* LaLuO3 (Pnma), Sr substituting for La, 1 in 8: GGA-PBEsol energy of substitution 3.31 eV
* 1T-SiTe2 (P-3m1, trigonal), substitutional iodine on the tellurium site, sublattice concentration 1/36: HSE06+D3(BJ) energy of substitution -0.75 eV
* tetragonal ScRhAu2 (P4/mmm, tetragonal), substitutional niobium on the scandium site, sublattice concentration 1/8: r2SCAN+SOC (remark: doubtful: it includes the strain energy of another functional's geometry) energy of substitution 2.86 eV
* In3Ga5Sb8 (P-4m2), Zn substituting for In (site 2 of 2), 1 in 6: HSE06 hybrid DFT (remark: doubtful: it includes the strain energy of another functional's geometry) energy of substitution 0.49 eV
* Rb2NaTlF6 (Fm-3m), Sn substituting for Tl, 1 in 4: r2SCAN meta-GGA energy of substitution -1.99 eV
* BiSb2GaSe6, substitutional zinc on the gallium site in a sheet, sublattice concentration 1/4: r2SCAN meta-GGA (remark: doubtful: it includes the strain energy of another functional's geometry) energy of substitution 0.23 eV
* trirutile-type MgBi2O6, substitutional tantalum on the bismuth site, sublattice concentration 1/8: GGA-PBEsol energy of substitution -6.94 eV
* 2H-WS2 (P6_3/mmc, hexagonal), substitutional lithium on the tungsten site, sublattice concentration 1/8: rev-vdW-DF2 (remark: doubtful) energy of substitution 3.90 eV
* orthorhombic Rb7Au5O2 (Immm, orthorhombic), substitutional fluorine on the oxygen site, sublattice concentration 1/4: MS-PBEl (remark: doubtful: it includes the strain energy of another functional's geometry) energy of substitution -0.81 eV
* trigonal PdAuNiSn2 (P3m1, trigonal), substitutional bismuth on the tin site (next to 3 Ni and 3 Pd), sublattice concentration 1/12: AM05 (remark: doubtful: it includes the strain energy of another functional's geometry) energy of substitution 1.02 eV
* Sn2S3Se, I substituting for Se in a sheet, 1 in 6: r2SCAN meta-GGA (remark: doubtful) energy of substitution 0.32 eV
* Hf3Ti2Se8Te2, S substituting for Se (site 1 of 8) in a sheet, 1 in 16: DFT-LDA (remark: doubtful: it includes the strain energy of another functional's geometry) energy of substitution -0.60 eV
* trigonal Bi4As2S3 (P-3m1, trigonal), substitutional tellurium on the sulfur site (3-fold site), sublattice concentration 1/12: SOGGA (remark: doubtful: it includes the strain energy of another functional's geometry) energy of substitution 0.18 eV
* orthorhombic La4P3F (Cmmm, orthorhombic), substitutional selenium on the phosphorus site (site 2 of 2), sublattice concentration 1/12: GGA-PBEsol energy of substitution -0.81 eV
* monoclinic In6GaAs7 (Cm, monoclinic), substitutional tellurium on the arsenic site (site 3 of 7), sublattice concentration 1/21: HSE06 hybrid DFT (remark: doubtful) energy of substitution 0.61 eV
* tetragonal Rb3MgH5 (I4/mcm, tetragonal), substitutional gold on the magnesium site, sublattice concentration 1/4: PBEsol+D3 (remark: doubtful: it includes the strain energy of another functional's geometry) energy of substitution 1.25 eV